Relaxed structures from a DFT study of Pb on Ga's site in GaAl7N8 (Cm)

They can include metastable forms and reference structures, such as a clean host or a free molecule. Learned potentials proposed many of the starting structures, and made any amorphous part.

A periodic cell (Al28Ga3N32Pb, charge +1), relaxed in r2SCAN with forces of up to 0.14 eV/Å left:
64
Lattice="-5.0094 -6.2314 -5.3961 5.0094 -6.2314 5.3961 -5.0098 -6.2314 5.3975" pbc="T T T"
Al -5.01 -7.816 -2.644
N -4.367 -9.366 -1.831
Al -2.477 -9.353 -1.797
N -4.416 -6.23 -1.814
Al -2.509 -6.23 -1.802
Al -2.478 -3.106 -1.797
N -6.947 -12.462 0.001
Al -5.017 -12.461 0.004
N -1.894 -9.359 0.005
N -6.959 -9.332 -0.01
Ga -5.015 -9.349 -0.013
Al -4.994 -6.23 -0.008
N -1.957 -6.23 -0.003
N -1.895 -3.1 0.005
Al -7.443 -10.876 0.928
N -4.434 -10.934 0.934
Al -2.558 -10.865 0.929
N -4.381 -7.765 0.889
Al -2.492 -7.793 0.896
N 0.63 -7.798 0.921
Al -2.492 -4.667 0.896
N 0.63 -4.66 0.921
N 0.683 -10.734 1.005
N 0.682 -1.725 1.004
Al -5.006 -7.821 2.641
N -6.894 -14.019 2.724
Al -5.005 -14.013 2.721
N -1.896 -14.022 2.696
N -6.893 -10.904 2.724
Al -5.005 -10.909 2.721
N -1.896 -10.9 2.697
N -1.885 -7.808 2.687
Al 0.005 -7.794 2.689
N -1.884 -4.651 2.687
Al 0.005 -4.665 2.689
Al 0 -10.875 2.753
N -4.312 -6.23 3.377
Al 2.438 -6.229 3.546
N -4.414 -15.587 3.6
Al -2.509 -15.58 3.591
N -4.371 -12.461 3.56
Al -2.48 -12.461 3.598
N -4.413 -9.336 3.6
Al -2.509 -9.343 3.591
N 0.642 -9.325 3.565
Al -2.415 -6.23 3.554
N 0.552 -6.23 3.591
Al -5.003 -15.522 5.397
Ga -5.014 -12.461 5.392
N -1.886 -12.461 5.393
Al -5.003 -9.4 5.397
N -1.95 -9.359 5.387
Ga -0.005 -9.343 5.384
Pb -5.005 -6.229 5.382
N 2.874 -6.229 5.393
Al -2.492 -14.006 6.292
Al -2.492 -10.916 6.293
N 0.629 -10.927 6.285
Al -2.434 -7.815 6.324
N 0.574 -7.757 6.331
Al 2.45 -7.826 6.325
Al 0.003 -10.871 8.037
N -1.891 -14.007 8.096
N -1.891 -10.915 8.097

A periodic cell (Al28Ga3N32Pb, charge -1), relaxed in r2SCAN with forces of up to 0.26 eV/Å left:
64
Lattice="-5.0094 -6.2314 -5.3961 5.0094 -6.2314 5.3961 -5.0098 -6.2314 5.3975" pbc="T T T"
Al -4.983 -7.827 -2.676
N -4.373 -9.382 -1.812
Al -2.484 -9.367 -1.79
N -4.425 -6.23 -1.812
Al -2.522 -6.229 -1.794
Al -2.484 -3.092 -1.789
N -6.846 -12.461 0.005
Al -4.794 -12.461 0.009
N -1.895 -9.372 0.016
N -6.961 -9.315 -0.024
Ga -5.041 -9.327 -0.015
Al -5.001 -6.229 -0.012
N -1.957 -6.23 0.005
Ga -0.006 -6.23 -0.006
N -1.894 -3.087 0.016
Al -7.414 -10.892 0.921
Al -2.635 -10.872 0.926
N -4.393 -7.761 0.87
Al -2.507 -7.797 0.898
N 0.617 -7.795 0.9
Al -2.506 -4.662 0.897
N 0.618 -4.665 0.9
N -4.516 -10.839 0.995
N 0.77 -10.679 1.046
N 0.772 -1.783 1.048
N -1.895 -14.02 2.682
N -1.894 -10.902 2.682
Al 0.026 -10.865 2.72
Al -4.979 -7.78 2.651
N -1.888 -7.833 2.674
Al -0.016 -7.808 2.664
Al -0.017 -4.651 2.663
N -1.888 -4.626 2.674
N -6.903 -14.02 2.759
Al -5.032 -14.033 2.753
N -6.903 -10.901 2.759
Al -5.031 -10.889 2.753
N -4.215 -6.229 3.301
N 0.474 -6.229 3.481
Al 2.366 -6.23 3.547
N -4.42 -15.599 3.611
Al -2.518 -15.574 3.587
N -4.373 -12.461 3.559
Al -2.477 -12.461 3.584
N -4.42 -9.323 3.611
Al -2.517 -9.348 3.587
N 0.636 -9.31 3.583
Al -2.383 -6.23 3.572
Al -4.98 -15.566 5.42
N -1.895 -12.462 5.388
Al -4.98 -9.357 5.42
N -1.951 -9.376 5.371
Ga -0.031 -9.364 5.38
N 2.303 -6.229 5.387
Pb 4.883 -6.232 5.379
Al -2.506 -14.012 6.29
Al -2.505 -10.911 6.29
N 0.617 -10.929 6.267
Al -2.404 -7.799 6.317
Al 2.374 -7.818 6.321
N 0.494 -7.852 6.391
Al 0.03 -10.91 8.047
N -1.892 -13.996 8.092
N -1.893 -10.927 8.092

A periodic cell (Al28Ga3N32Pb, charge -3), relaxed in r2SCAN with forces of up to 0.19 eV/Å left:
64
Lattice="-5.0094 -6.2314 -5.3961 5.0094 -6.2314 5.3961 -5.0098 -6.2314 5.3975" pbc="T T T"
Al -5.013 -7.731 -2.75
Al -7.519 -9.363 -1.792
Al -2.486 -9.35 -1.794
N -4.365 -9.338 -1.833
N -4.387 -6.232 -1.755
Al -2.51 -6.229 -1.777
Al -2.496 -3.116 -1.804
N -2.786 -12.469 0.017
N -1.897 -9.371 0.024
N -6.922 -9.315 -0.032
Ga -5.012 -9.311 -0.032
Al -4.983 -6.23 0.019
N -1.952 -6.232 0.026
Ga -0.005 -6.227 -0.005
N -1.907 -3.095 0.019
Pb -0.294 -12.493 0.176
Al -7.387 -10.891 0.904
N -4.401 -7.777 0.892
Al -2.522 -7.789 0.94
N 0.63 -7.789 0.869
Al -2.521 -4.675 0.937
N 0.631 -4.666 0.873
Al -2.619 -10.888 0.961
N -4.513 -10.827 0.991
N 0.846 -10.594 1.012
N 0.836 -1.872 1.049
Al -0.015 -10.985 2.603
Al 0.034 -7.827 2.649
Al -5.017 -14.04 2.745
N -1.947 -14.041 2.727
Al -5.012 -10.873 2.747
N -1.954 -10.878 2.739
N -1.826 -7.854 2.681
Al -4.976 -7.717 2.732
N -1.818 -4.596 2.676
Al 0.038 -4.632 2.654
N -6.88 -14.008 2.763
N -6.878 -10.916 2.758
N -4.059 -6.203 3.105
N 0.634 -9.363 3.539
Al -2.338 -6.223 3.547
N 0.522 -6.23 3.454
N -4.414 -15.595 3.604
N -4.379 -12.459 3.556
Al -2.484 -12.459 3.6
N -4.415 -9.315 3.613
Al -2.515 -9.324 3.607
Al 2.464 -6.24 3.588
Ga -0.014 -9.376 5.336
Al -4.974 -15.571 5.4
N -1.887 -12.461 5.4
N -1.923 -9.372 5.372
Al -4.982 -9.342 5.403
N -1.794 -6.231 5.391
Al 0.242 -6.229 5.39
Al -2.493 -14.028 6.284
Al -2.493 -10.898 6.287
N 0.608 -10.902 6.264
Al -2.38 -7.798 6.309
N 0.483 -7.869 6.382
Al 2.366 -7.823 6.352
N -1.903 -14.023 8.074
N -1.889 -10.908 8.084
Al 0.047 -10.938 8.081

A periodic cell (Al28Ga3N32Pb, charge -3, atomic moments summing to 0.9 μB), relaxed in r2SCAN with forces of up to 0.19 eV/Å left:
64
Lattice="-5.0094 -6.2314 -5.3961 5.0094 -6.2314 5.3961 -5.0098 -6.2314 5.3975" pbc="T T T"
Al -4.98 -7.778 -2.722
Al -7.51 -9.352 -1.805
N -4.373 -9.357 -1.813
Al -2.491 -9.347 -1.8
N -4.404 -6.23 -1.771
Al -2.505 -6.23 -1.779
Al -2.491 -3.111 -1.8
N -6.795 -12.461 0.006
N -6.92 -9.318 -0.039
Ga -5.009 -9.315 -0.01
N -1.924 -9.34 0.016
Al -5 -6.23 0.022
N -1.961 -6.229 0.024
Ga -0.009 -6.23 -0.006
N -1.924 -3.119 0.016
Al -7.373 -10.891 0.925
Al -2.594 -10.885 0.911
N -4.407 -7.761 0.908
Al -2.523 -7.787 0.924
N 0.607 -7.812 0.86
Al -2.522 -4.672 0.925
N 0.607 -4.647 0.86
N -4.497 -10.832 0.999
N 0.879 -10.595 1.101
N 0.878 -1.865 1.102
Al 0.018 -7.831 2.64
Al 0.017 -4.63 2.64
N -1.903 -14.028 2.698
N -1.903 -10.893 2.698
Al 0.029 -10.913 2.673
Al -4.988 -7.753 2.734
N -1.844 -7.846 2.673
N -1.845 -4.613 2.674
N -6.86 -14.006 2.776
Al -4.998 -14.034 2.757
N -6.86 -10.916 2.776
Al -4.998 -10.888 2.756
N -4.106 -6.23 3.221
N 0.486 -6.23 3.438
Al 2.398 -6.23 3.533
N -4.392 -15.587 3.605
N -4.356 -12.461 3.562
Al -2.467 -12.461 3.582
N -4.391 -9.335 3.604
Al -2.5 -9.338 3.591
N 0.636 -9.335 3.584
Al -2.335 -6.23 3.571
Al -4.992 -15.648 5.402
N -1.899 -12.461 5.389
N -1.91 -9.373 5.358
Ga 0 -9.376 5.386
Al -4.991 -9.275 5.402
Al 0.235 -6.23 5.393
N 2.206 -6.23 5.362
Pb 4.675 -6.231 5.383
Al -2.518 -14.036 6.267
Al -2.518 -10.886 6.268
N 0.603 -10.93 6.305
Al -2.364 -7.8 6.321
Al 2.415 -7.806 6.308
N 0.511 -7.858 6.395
N -1.918 -14.019 8.059
N -1.919 -10.903 8.06
Al 0.021 -10.938 8.13

A periodic cell (Al28Ga3N32Pb, charge -2, atomic moments summing to 0.5 μB), relaxed in r2SCAN with forces of up to 0.16 eV/Å left:
64
Lattice="-5.0094 -6.2314 -5.3961 5.0094 -6.2314 5.3961 -5.0098 -6.2314 5.3975" pbc="T T T"
Al -4.97 -7.811 -2.662
N -4.364 -9.374 -1.8
Al -2.479 -9.357 -1.788
N -4.415 -6.223 -1.787
Al -2.511 -6.223 -1.787
Al -2.488 -3.1 -1.803
N -6.818 -12.453 0.003
Al -4.78 -12.458 -0.001
N -1.898 -9.357 0.015
N -6.931 -9.308 -0.043
Ga -5.015 -9.319 0.004
Al -5.004 -6.23 0.009
N -1.96 -6.232 0.013
Ga -0.007 -6.205 -0.008
N -1.928 -3.116 0.011
Al -7.392 -10.882 0.922
Al -2.583 -10.897 0.904
N -4.401 -7.753 0.912
Al -2.514 -7.795 0.91
N 0.608 -7.782 0.875
Al -2.516 -4.67 0.902
N 0.607 -4.619 0.873
N -4.486 -10.84 0.992
N 0.845 -10.618 1.086
N 0.813 -1.777 1.103
Al -0.007 -7.808 2.646
Al -0.004 -4.628 2.645
N -1.885 -14.014 2.672
Al -5.001 -10.889 2.749
N -1.878 -10.902 2.681
Al 0.045 -10.871 2.699
Al -4.996 -7.759 2.731
N -1.876 -7.826 2.677
N -1.87 -4.611 2.666
N -6.881 -14.011 2.772
Al -5.016 -14.027 2.761
N -6.869 -10.908 2.767
N -4.175 -6.184 3.264
N 0.471 -6.218 3.452
Al 2.363 -6.244 3.523
N -4.406 -15.588 3.61
Al -2.505 -15.57 3.582
N -4.357 -12.46 3.561
Al -2.465 -12.454 3.577
N -4.384 -9.341 3.597
Al -2.5 -9.346 3.583
N 0.632 -9.305 3.585
Al -2.364 -6.214 3.573
Pb 4.786 -6.318 5.303
Al -4.974 -15.598 5.426
N -1.9 -12.453 5.387
N -1.941 -9.361 5.372
Ga -0.024 -9.358 5.378
Al -5 -9.261 5.391
N 2.253 -6.249 5.359
Al -2.517 -14.022 6.268
Al -2.517 -10.891 6.279
N 0.607 -10.921 6.269
Al -2.388 -7.782 6.326
Al 2.379 -7.831 6.301
N 0.495 -7.851 6.398
N -1.921 -14.009 8.056
N -1.896 -10.92 8.085
Al 0.033 -10.893 8.052

A periodic cell (Al28Ga3N32Pb, atomic moments summing to 0.8 μB), relaxed in r2SCAN with forces of up to 0.11 eV/Å left:
64
Lattice="-5.0094 -6.2314 -5.3961 5.0094 -6.2314 5.3961 -5.0098 -6.2314 5.3975" pbc="T T T"
Al -5.007 -7.822 -2.656
N -4.374 -9.376 -1.821
Al -2.486 -9.358 -1.794
N -4.428 -6.23 -1.811
Al -2.525 -6.23 -1.797
Al -2.486 -3.101 -1.795
N -6.926 -12.461 0.002
Al -4.981 -12.461 0.006
N -1.903 -9.36 0.009
N -6.968 -9.328 -0.017
Ga -5.032 -9.348 -0.015
Al 0.007 -9.31 0.012
Al -5.004 -6.23 -0.007
N -1.97 -6.229 0.002
Ga -0.017 -6.23 -0.007
Al 0.007 -3.151 0.012
N -1.903 -3.098 0.009
Al -7.449 -10.879 0.93
Al -2.588 -10.871 0.927
N -4.394 -7.77 0.877
Al -2.507 -7.795 0.899
N 0.618 -7.793 0.911
Al -2.507 -4.664 0.898
N 0.618 -4.667 0.911
N -4.47 -10.913 0.956
N 0.717 -10.685 1.039
N 0.717 -1.776 1.04
Al -5.004 -7.803 2.643
N -6.901 -14.016 2.74
Al -5.02 -14.018 2.735
N -1.904 -14.023 2.694
N -6.9 -10.906 2.74
Al -5.02 -10.904 2.735
N -1.904 -10.899 2.694
Al 0.002 -10.869 2.74
N -1.886 -7.819 2.682
Al -0.005 -7.801 2.678
Al -0.005 -4.659 2.678
N -1.886 -4.639 2.682
N -4.266 -6.23 3.298
Al 2.408 -6.229 3.549
N -4.424 -15.59 3.603
Al -2.52 -15.579 3.59
N -4.375 -12.461 3.561
Al -2.482 -12.461 3.593
N -4.424 -9.332 3.603
Al -2.52 -9.343 3.589
N 0.635 -9.316 3.575
Al -2.416 -6.229 3.552
N 0.515 -6.23 3.563
N -1.897 -12.461 5.393
N -1.959 -9.363 5.38
Ga -0.022 -9.344 5.381
N 2.688 -6.23 5.391
Pb 4.96 -6.228 5.372
Al -2.505 -14.01 6.291
Al -2.505 -10.913 6.291
N 0.615 -10.921 6.273
Al -2.44 -7.813 6.327
Al 2.42 -7.82 6.323
N 0.539 -7.778 6.352
Al 0.005 -10.888 8.039
N -1.901 -14.004 8.092
N -1.901 -10.917 8.092

A periodic cell (Al56Ga7N64Pb, charge +1), relaxed in r2SCAN:
128
Lattice="-10.0192 -6.2314 0.0014 10.0192 -6.2314 -0.0014 -0.0004 -6.2314 10.7936" pbc="T T T"
N -1.905 -9.352 0.006
Al -0.002 -9.281 -0.001
Pb -10.017 -6.231 0.001
N -6.945 -6.232 0.005
Al -5.008 -6.231 0.002
Al 4.999 -6.231 0.001
Al -0.002 -3.182 -0.001
N -1.905 -3.111 0.006
Al -2.565 -10.864 0.932
Al 2.574 -10.872 0.929
Al -7.445 -7.823 0.93
N -4.406 -7.756 0.923
Al -2.51 -7.788 0.912
N 0.616 -7.798 0.93
Al 2.51 -7.777 0.909
N 5.589 -7.764 0.931
Al 7.454 -7.831 0.931
N -4.406 -4.706 0.923
Al -2.51 -4.675 0.911
N 0.616 -4.664 0.93
Al 2.511 -4.686 0.909
N 5.589 -4.698 0.93
N 0.675 -10.73 1.006
N 0.674 -1.732 1.005
N -1.897 -10.902 2.697
N 3.127 -10.906 2.717
N -6.893 -7.789 2.719
Al -4.995 -7.787 2.713
N -1.9 -7.794 2.701
Al 0.002 -7.784 2.707
N 3.103 -7.785 2.705
Al 4.995 -7.788 2.713
N 8.122 -7.793 2.696
Al -4.995 -4.675 2.713
N -1.9 -4.669 2.701
Al 0.002 -4.679 2.707
N 3.103 -4.678 2.705
Al 4.996 -4.674 2.712
Al -0.003 -14.053 2.761
Al -0.004 -10.873 2.762
Al -2.498 -12.463 3.601
N 0.593 -12.463 3.59
Al 2.507 -12.463 3.599
Al -7.494 -9.353 3.608
Al 7.501 -9.352 3.598
N -4.416 -9.349 3.6
Al -2.518 -9.343 3.599
N 0.629 -9.331 3.579
Al 2.525 -9.342 3.607
N 5.603 -9.345 3.599
N -4.377 -6.231 3.566
Al -2.484 -6.232 3.602
N 0.587 -6.231 3.599
Al 2.489 -6.232 3.596
N 5.631 -6.231 3.558
N 0.629 -3.132 3.579
N -1.902 -12.463 5.396
Al 0.002 -12.462 5.403
N 3.049 -12.463 5.397
Ga 5.003 -12.462 5.397
N 3.111 -9.352 5.401
N -6.909 -9.343 5.403
Al -5.005 -9.348 5.4
N -1.959 -9.347 5.396
Ga -0.008 -9.348 5.399
Al 5.015 -9.345 5.399
N 8.06 -9.348 5.395
Ga 10.011 -9.345 5.398
N -1.9 -6.231 5.404
Al 0.006 -6.231 5.391
N 3.054 -6.232 5.395
Ga 5.007 -6.231 5.396
Al -2.502 -14.017 6.302
N 0.61 -13.988 6.32
Al 2.504 -14.023 6.303
Al -7.502 -10.898 6.296
N -4.391 -10.873 6.318
Al -2.502 -10.909 6.302
N 0.61 -10.937 6.319
Al 2.504 -10.903 6.303
N 5.621 -10.872 6.32
Al 7.51 -10.909 6.296
N -4.399 -7.821 6.321
Al -2.509 -7.786 6.297
N 0.623 -7.763 6.298
Al 2.517 -7.796 6.294
N 5.628 -7.82 6.316
N 0.622 -4.699 6.297
Al -0.002 -7.821 8.042
Al -0.002 -4.642 8.042
N -1.9 -14.018 8.099
Al -0.001 -14.013 8.095
N 3.1 -14.026 8.096
N -6.891 -10.889 8.09
Al -4.994 -10.896 8.092
N -1.9 -10.908 8.099
Al -0.001 -10.913 8.095
N 3.1 -10.901 8.096
Al 4.994 -10.898 8.09
N 8.124 -10.917 8.099
Al -5.025 -7.797 8.092
N -1.895 -7.778 8.1
N 3.129 -7.807 8.088
Al 5.026 -7.798 8.091
N 0.691 -6.232 8.796
Al 7.44 -12.463 8.943
Al -2.489 -15.58 8.991
N 0.588 -15.586 8.997
Al 2.5 -15.576 8.986
Al -7.425 -12.464 8.953
N -4.427 -12.463 8.997
Al -2.517 -12.463 8.99
N 0.619 -12.463 8.958
Al 2.517 -12.463 8.992
N 5.564 -12.463 8.983
Al 2.5 -9.35 8.986
N 5.64 -9.353 8.954
N -4.379 -9.341 8.956
Al -2.49 -9.347 8.991
N 0.588 -9.34 8.997
N 3.059 -15.566 10.784
N -1.968 -12.463 10.792
Ga -0.012 -12.463 10.79
N 3.101 -12.463 10.792
N 7.888 -12.463 10.79
N 3.059 -9.36 10.784
Ga -5.016 -9.347 10.783
Ga 5.004 -9.347 10.781

A periodic cell (Al56Ga7N64Pb, charge -1), relaxed in r2SCAN:
128
Lattice="-10.0192 -6.2314 0.0014 10.0192 -6.2314 -0.0014 -0.0004 -6.2314 10.7936" pbc="T T T"
N -1.893 -9.359 0.02
Al 0.032 -9.316 0.03
N -6.903 -6.232 0.007
Al -4.993 -6.231 0.011
N -1.946 -6.232 0.003
Ga 0.015 -6.232 -0.001
N 3.179 -6.232 0.007
Al 5.226 -6.231 0.011
N 7.331 -6.231 0
N -1.893 -3.104 0.02
Al 0.033 -3.148 0.03
Al -2.629 -10.868 0.934
Al 2.559 -10.884 0.931
Al -7.46 -7.812 0.933
Al -2.49 -7.792 0.911
N 0.64 -7.787 0.927
Al 2.554 -7.772 0.901
Al 7.391 -7.825 0.933
N -4.382 -7.746 0.931
N -4.382 -4.717 0.931
Al -2.49 -4.671 0.911
N 0.64 -4.676 0.928
Al 2.554 -4.692 0.901
N 5.516 -7.855 0.993
N 5.515 -4.608 0.993
N 0.742 -10.676 1.057
N 0.743 -1.788 1.058
Al -5.051 -10.891 2.743
N -1.901 -10.905 2.697
Al 0.01 -10.879 2.73
N 3.153 -10.911 2.729
N -6.866 -7.784 2.731
Al -4.98 -7.787 2.718
N -1.886 -7.797 2.706
Al 0.023 -7.792 2.703
N 3.081 -7.788 2.731
Al 4.968 -7.804 2.741
N 8.118 -7.79 2.695
Al -4.98 -4.677 2.718
N -1.886 -4.666 2.706
Al 0.023 -4.671 2.703
N 3.081 -4.676 2.731
Al 0.01 -1.585 2.73
Al -2.497 -12.463 3.594
N 0.597 -12.463 3.603
Al 2.51 -12.463 3.596
Al -2.509 -9.35 3.601
Al 2.512 -9.356 3.607
Al -7.508 -9.339 3.609
N -4.408 -9.345 3.621
N 0.62 -9.338 3.597
N 5.611 -9.35 3.62
Al 7.51 -9.345 3.599
N -4.357 -6.232 3.574
Al -2.466 -6.232 3.603
N 0.583 -6.232 3.607
Al 2.479 -6.232 3.611
N 5.622 -6.232 3.567
N 0.62 -3.126 3.598
Ga -0.01 -15.573 5.405
Ga -5.013 -12.462 5.41
N -1.902 -12.463 5.399
Al 0.005 -12.462 5.401
N 3.053 -12.463 5.402
Ga 5.009 -12.463 5.401
Ga -0.01 -9.351 5.405
N -6.909 -9.346 5.407
Al -5.004 -9.347 5.406
N -1.96 -9.348 5.403
N 3.11 -9.348 5.405
Al 5.015 -9.347 5.404
N 8.059 -9.346 5.402
N -1.898 -6.231 5.409
Al 0.011 -6.231 5.403
N 3.053 -6.231 5.41
Al -2.492 -14.017 6.31
N 0.609 -13.983 6.325
Al 2.5 -14.025 6.304
Al -7.508 -10.899 6.315
N -4.381 -10.873 6.322
Al -2.492 -10.908 6.31
N 0.609 -10.941 6.325
Al 2.5 -10.9 6.304
N 5.624 -10.866 6.314
Al 7.515 -10.908 6.308
N -4.395 -7.827 6.315
Al -2.504 -7.786 6.31
N 0.619 -7.776 6.29
Al 2.511 -7.795 6.313
N 5.638 -7.821 6.32
N 0.619 -4.686 6.29
Al -4.976 -14.033 8.101
N -1.887 -14.02 8.106
Al 0.019 -14.016 8.109
N 3.087 -14.041 8.091
N -6.858 -10.88 8.091
Al -4.976 -10.892 8.101
N -1.887 -10.906 8.107
Al 0.019 -10.909 8.109
N 3.086 -10.885 8.09
Al 4.975 -10.888 8.077
N 8.128 -10.925 8.102
Al -5.044 -7.806 8.078
N -1.891 -7.769 8.104
Al 0.02 -7.784 8.061
N 3.161 -7.815 8.09
Al 0.02 -4.678 8.061
N 0.784 -6.231 8.693
N 5.494 -12.462 8.886
Al -2.468 -15.593 9.006
N 0.588 -15.589 9
Al 2.495 -15.59 8.992
Al -7.424 -12.463 8.958
N -4.404 -12.463 8.999
Al -2.499 -12.463 8.998
N 0.649 -12.463 8.961
Al 2.569 -12.463 9.016
Al 7.381 -12.462 8.952
N 5.657 -9.359 8.957
N -4.362 -9.335 8.959
Al -2.468 -9.332 9.006
N 0.588 -9.336 9
Al 2.495 -9.336 8.992
Ga -5.028 -15.552 10.785
N 3.064 -15.579 10.775
Pb 9.87 -12.464 10.773
Ga -5.028 -9.373 10.785
N 3.064 -9.348 10.775

A periodic cell (Al56Ga7N64Pb, atomic moments summing to 0.8 μB), relaxed in r2SCAN:
128
Lattice="-10.0192 -6.2314 0.0014 10.0192 -6.2314 -0.0014 -0.0004 -6.2314 10.7936" pbc="T T T"
N -1.904 -9.352 0.014
Al 0.01 -9.294 0.017
N -6.935 -6.232 0.006
Al -5.011 -6.231 0.006
N -1.961 -6.231 0
N 3.121 -6.232 0.001
Al 5.043 -6.231 0.006
N 7.708 -6.232 0.004
Al 0.011 -3.169 0.018
N -1.904 -3.111 0.014
Al -2.587 -10.871 0.933
Al 2.561 -10.873 0.933
Al -7.458 -7.823 0.935
N -4.399 -7.752 0.927
Al -2.504 -7.789 0.912
N 0.619 -7.787 0.93
Al 2.517 -7.777 0.907
N 5.561 -7.789 0.95
Al 7.432 -7.824 0.932
N -4.399 -4.71 0.927
Al -2.504 -4.674 0.912
N 0.619 -4.676 0.93
Al 2.517 -4.686 0.907
N 5.561 -4.673 0.949
N 0.711 -10.674 1.05
N 0.712 -1.79 1.051
Al -5.035 -10.899 2.723
N -1.901 -10.902 2.701
N 3.14 -10.909 2.725
N -6.879 -7.786 2.727
Al -4.99 -7.786 2.717
N -1.897 -7.796 2.704
Al 0.009 -7.788 2.708
N 3.092 -7.788 2.714
Al 4.984 -7.795 2.721
N 8.119 -7.793 2.7
Al -4.99 -4.677 2.717
N -1.897 -4.668 2.704
Al 0.009 -4.675 2.708
N 3.093 -4.676 2.714
Al 0.002 -10.872 2.751
Al 0.002 -1.592 2.752
Al -2.499 -12.463 3.598
N 0.596 -12.463 3.599
Al 2.509 -12.463 3.599
Al -7.502 -9.347 3.611
N -4.412 -9.347 3.608
Al -2.513 -9.347 3.602
N 0.624 -9.332 3.595
Al 2.518 -9.349 3.609
N 5.607 -9.347 3.607
Al 7.506 -9.348 3.601
N -4.365 -6.231 3.572
Al -2.473 -6.231 3.607
N 0.584 -6.232 3.604
Al 2.484 -6.232 3.602
N 5.624 -6.231 3.561
N 0.624 -3.132 3.595
Ga -0.009 -15.574 5.403
N -1.901 -12.463 5.398
Al 0.004 -12.462 5.403
N 3.052 -12.463 5.402
Ga 5.006 -12.462 5.401
Ga -0.009 -9.351 5.403
N 3.112 -9.353 5.405
N -6.907 -9.342 5.407
Al -5.004 -9.349 5.403
N -1.96 -9.347 5.402
Al 5.016 -9.345 5.402
N 8.059 -9.347 5.401
N -1.899 -6.231 5.41
Al 0.01 -6.231 5.4
N 3.051 -6.231 5.402
Ga 5.004 -6.231 5.401
Al -2.498 -14.016 6.305
N 0.609 -13.985 6.324
Al 2.502 -14.024 6.306
Al -7.506 -10.896 6.305
N -4.386 -10.874 6.32
Al -2.498 -10.909 6.305
N 0.609 -10.94 6.324
Al 2.502 -10.902 6.306
N 5.622 -10.87 6.32
Al 7.514 -10.908 6.305
N -4.397 -7.823 6.321
Al -2.505 -7.786 6.307
N 0.62 -7.775 6.29
Al 2.513 -7.798 6.303
N 5.634 -7.819 6.319
N 0.62 -4.688 6.29
Al 0.008 -7.804 8.046
Al 0.008 -4.659 8.046
Al -4.986 -14.032 8.096
N -1.896 -14.018 8.103
Al 0.006 -14.016 8.102
N 3.096 -14.03 8.096
N -6.873 -10.88 8.091
Al -4.986 -10.893 8.096
N -1.896 -10.908 8.103
Al 0.006 -10.909 8.102
N 3.096 -10.896 8.096
Al 4.988 -10.896 8.089
N 8.124 -10.921 8.102
Al -5.031 -7.799 8.091
N -1.895 -7.774 8.104
N 3.146 -7.815 8.09
N 0.745 -6.232 8.705
Al -7.427 -12.463 8.948
Al -2.479 -15.587 8.998
N 0.586 -15.586 8.999
Al 2.497 -15.581 8.99
N -4.419 -12.463 8.999
Al -2.513 -12.463 8.994
N 0.626 -12.463 8.959
Al 2.528 -12.463 9
N 5.537 -12.463 8.959
Al 7.419 -12.463 8.957
N 5.648 -9.356 8.957
N -4.371 -9.339 8.958
Al -2.479 -9.339 8.999
N 0.586 -9.34 8.999
Al 2.497 -9.345 8.99
N 3.065 -15.568 10.78
Ga -0.004 -12.463 10.792
Pb 9.976 -12.462 10.781
Ga -5.02 -9.354 10.786
N 3.065 -9.359 10.78
Ga 5 -9.339 10.784

A periodic cell (Al28Ga3N32Pb, charge +1), relaxed in HSE06 with forces of up to 0.22 eV/Å left:
64
Lattice="-5.0094 -6.2314 -5.3961 5.0094 -6.2314 5.3961 -5.0098 -6.2314 5.3975" pbc="T T T"
Al -5.007 -7.816 -2.647
N -4.372 -9.364 -1.826
Al -2.479 -9.353 -1.796
N -4.413 -6.23 -1.815
Al -2.506 -6.23 -1.801
Al -2.479 -3.106 -1.795
N -6.945 -12.461 0.003
Al -5.012 -12.462 0.006
N -1.893 -9.357 0.006
N -6.954 -9.333 -0.009
Ga -5.014 -9.346 -0.012
Al -4.995 -6.23 -0.008
N -1.949 -6.23 -0.002
N -1.893 -3.102 0.007
Al -7.445 -10.876 0.928
N -4.434 -10.928 0.931
Al -2.557 -10.867 0.925
N -4.385 -7.767 0.889
Al -2.494 -7.791 0.896
N 0.625 -7.797 0.918
Al -2.494 -4.668 0.896
N 0.625 -4.663 0.919
N 0.673 -10.757 0.99
N 0.673 -1.703 0.99
Al -5.007 -7.817 2.643
N -6.895 -14.02 2.723
Al -5.005 -14.014 2.719
N -1.895 -14.023 2.694
N -6.895 -10.903 2.724
Al -5.005 -10.909 2.719
N -1.896 -10.899 2.693
Al 0.002 -10.875 2.749
N -1.886 -7.806 2.687
Al 0.005 -7.795 2.69
N -1.886 -4.653 2.687
Al 0.005 -4.665 2.69
N -4.324 -6.229 3.408
Al 2.44 -6.23 3.549
N -4.413 -15.587 3.599
Al -2.507 -15.579 3.592
N -4.374 -12.461 3.564
Al -2.48 -12.461 3.596
N -4.414 -9.335 3.6
Al -2.508 -9.342 3.591
N 0.637 -9.327 3.57
Al -2.418 -6.23 3.556
N 0.555 -6.23 3.591
Al -5.002 -15.524 5.398
Ga -5.01 -12.462 5.393
N -1.888 -12.461 5.392
Al -5.001 -9.398 5.398
N -1.945 -9.357 5.387
Ga -0.005 -9.344 5.384
Pb -5.005 -6.23 5.385
N 2.904 -6.23 5.393
Al -2.494 -14.006 6.291
Al -2.494 -10.916 6.291
N 0.625 -10.923 6.285
Al -2.436 -7.815 6.324
N 0.577 -7.764 6.327
Al 2.453 -7.824 6.322
Al 0.002 -10.874 8.039
N -1.894 -14.008 8.096
N -1.894 -10.915 8.096
